Calculated properties

r2SCAN+SOC predicts that the Ca1 Ga4 Ir1 (001) surface (Pmma) (13.8-Å-thick slab) (remark: doubtful: it includes the strain energy of another functional's geometry) has a surface energy per unit area of 1.06 J m-2. hybrid DFT (HSE06) predicts that the (001) surface of In2S2Se (C2/c) (11.9 Å film) has a surface energy per unit area of 0.08 J m-2. vdW-DF-cx predicts that the Ag3 Au1 La3 (100) surface (Imm2) (5.6-Å-thick slab) (remark: doubtful: it includes the strain energy of another functional's geometry) has a surface energy per unit area of 1.22 J m-2. DFT (PBEsol) gives the (110) surface of Ti2W (I4/mmm) (13.5 Å film) a surface energy per unit area of 2.29 J m-2. r2SCAN+SOC predicts that the (11-20) surface of Y2PTe (P63/mmc) (8.1 Å film) (remark: doubtful: it includes the strain energy of another functional's geometry) has a surface energy per unit area of 1.18 J m-2. MS1 predicts that the Al2 Ir2 Ni1 Ru3 (110) surface (P4/mmm) (9.6-Å-thick slab) (remark: doubtful: it includes the strain energy of another functional's geometry) has a surface energy per unit area of 2.82 J m-2. DFT (LDA) gives the Cl1 O2 Sb1 Sr1 (010) surface (P2₁/m) (8.3-Å-thick slab) (remark: doubtful: it includes the strain energy of another functional's geometry) a surface energy per unit area of 0.54 J m-2. DFT (r2SCAN) predicts that the Ag2 Pd5 Sc1 (100) surface (I4/mmm) (4.0-Å-thick slab) has a surface energy per unit area of 1.54 J m-2. DFT (r2SCAN) gives the O6 Ru2 Sr1 (10-11) surface (P6₃/mcm) (4.1-Å-thick slab) a surface energy per unit area of 0.76 J m-2. PET-MAD-S 1.6 (machine-learned potential) gives the Bi3 La7 N2 (100) surface (Cmmm) (7.7-Å-thick slab) a surface energy per unit area of 0.67 J m-2. hybrid DFT (HSE06) gives the (100) surface of Ni5Zn2As (I4/mmm) (7.2 Å film) (remark: doubtful: it includes the strain energy of another functional's geometry) a surface energy per unit area of 1.57 J m-2. r2SCAN+D3(BJ) predicts that the Cu1 Pd2 Pt1 (001) surface (Cmcm) (3.8-Å-thick slab) has a surface energy per unit area of 2.21 J m-2. HSEsol gives the Cu1 Ga1 Mn1 (11-20) surface (P-6m2) (8.1-Å-thick slab) (remark: doubtful: it includes the strain energy of another functional's geometry) a surface energy per unit area of 1.42 J m-2. SOGGA predicts that the Co3 Ta1 (0001) surface (P6₃/mmc) (8.2-Å-thick slab) (remark: doubtful: it includes the strain energy of another functional's geometry) has a surface energy per unit area of 3.05 J m-2. rMS-RPBEl predicts that the (001) surface of Zr4N5 (C2/m) (6.8 Å film) (remark: doubtful: it includes the strain energy of another functional's geometry) has a surface energy per unit area of 1.15 J m-2. PET-OMat-S (machine-learned potential) predicts that the Co1 Cu1 Ni2 (11-20) surface (R-3m) (3.7-Å-thick slab) has a surface energy per unit area of 2.27 J m-2. rev-vdW-DF2 predicts that the As1 Sc5 Se4 (100) surface (Immm) (7.6-Å-thick slab) (remark: doubtful: it includes the strain energy of another functional's geometry) has a surface energy per unit area of 1.12 J m-2. MS1 gives the In2 Pd1 Zr1 (001) surface (Cmcm) (10.4-Å-thick slab) (remark: doubtful: it includes the strain energy of another functional's geometry) a surface energy per unit area of 1.52 J m-2. DFT (r2SCAN) gives the In1 N4 Sc2 Y1 (110) surface (Imma) (6.9-Å-thick slab) a surface energy per unit area of 1.13 J m-2. DFT (r2SCAN) predicts that the (110) surface of Pt4AuCu (P4/mmm) (7.8 Å film) has a surface energy per unit area of 1.83 J m-2. DFT (PBEsol) gives the Mg1 O3 Zr1 (10-11) surface (R-3) (8.8-Å-thick slab) a surface energy per unit area of 1.48 J m-2. hybrid DFT (HSE06) predicts that the Ag3 In1 Sn2 (010) surface (Cmcm) (4.3-Å-thick slab) (remark: doubtful: it includes the strain energy of another functional's geometry) has a surface energy per unit area of 0.64 J m-2. DFT (PBEsol) gives the N1 Ti1 V2 (100) surface (P4/nmm) (6.0-Å-thick slab) a surface energy per unit area of 3.01 J m-2. DFT (r2SCAN) predicts that the (110) surface of RuPtP (F-43m) (7.8 Å film) has a surface energy per unit area of 1.80 J m-2.